Computed values

We ran r2SCAN+rVV10 on the added Zr atom (originally bonded to 6 F) carrying 2 CH3CN on β-ZrF4(100) with one added ZrF4 unit (1.54 nm² cell) and found that its Bader charge of the Zr atom is 2.87 e, its total Bader charge of the ligands is 0.21 e, its outward displacement of the Zr atom is 0.04 Å, its length of the Zr atom's shortest bond to the surface is 2.04 Å and its number of the Zr atom's remaining bonds to the surface is 4.